DFT results

1. Si4O5N2 on Si(001), Si dangling bond (backed by three Si, a centre of the Pb family) with added H near the interface, 0.9 Å into the Si from interface 1: HSE06 hybrid DFT (remark: one site in one model; a lower structure may be missing; this method missed its lab check) H binding energy for a Fermi level at the top of the Si valence band, measured from interstitial H lying 5.5 Å into the Si (positive means bound) 1.64 eV, H binding energy referenced to an interstitial site 5.5 Å inside the Si (Fermi level at the center of the Si bandgap, positive if favorable) 2.20 eV, energy released on capture of an interstitial H atom from 5.5 Å inside the Si (E_C − E_F = 0 in Si) 2.13 eV